Calculations on ZrSiC2 (space group Pmn21) (on the lattice of TiSiC2) with r²SCAN yield an average distance from each atom to its closest neighbor of 1.889 angstrom and a mean distance between the zirconium site and the 4 closest atoms of 2.123 angstrom.
With r²SCAN+rVV10, we obtain for CaO2 (space group Immm) a calculated E_gap of 2.4 eV.
Calculations on ordered In0.75Al0.25P0.5Sb0.5 (space group P3m1) (in the unit cell of Ga3AlP2Sb2) with r²SCAN yield an electronic density of states near the Fermi level (within about 0.2 eV) of 0.088 states/eV per atom.
With GGA-PBEsol, we obtain for vacancy-ordered double perovskite Rb2HfCl6 (space group Fm-3m) an atomic volume of 28 Å^3/atom.
Calculations on ordered CuGaS0.5Te1.5 (space group C2) ((001) biaxial strain, ε∥ = +2%, ε⊥ = 0) with r²SCAN yield an elastic strain energy of 8.331 meV/atom and an average in-plane normal stress (+ tensile, − compressive) of 2.550 GPa.
Calculations on ordered RbCl0.25Br0.75 (space group Pm-3m) with optB88-vdW yield an atomic volume of 39 Å^3/atom.
Calculations on HfTaGe (space group Fmmm) with LDA yield an atomic volume of 17 Å^3/atom.
With r²SCAN, we obtain for ordered WTiGe1.5Si2.5 (space group P4mm) a bulk resistivity at room temperature of 20 μΩ cm.
Calculations on LuYO4 (space group Cm) with revTPSS yield an atomic volume of 12 Å^3/atom.
With HSE, we obtain for CrSe2 (space group Pa-3) (in the unit cell of CrS2) a magnetic moment per atom of 0.7 μB/atom.
Calculations on Cs2ZnF5 (space group P4/mmm) (+2% (001) biaxial strain) with MS-PBEl (remark: doubtful: the average over energy may be far from the value at the Fermi level itself, and can even change the other way) yield an electronic density of states near the Fermi level (within about 0.2 eV) of 0.895 states/eV per atom.
Calculations on L12 ZrAl3 (space group Pm-3m) with HISS (remark: without LO-TO splitting) yield a highest phonon wavenumber at q = 0 (without LO–TO splitting) of 338 cm^-1.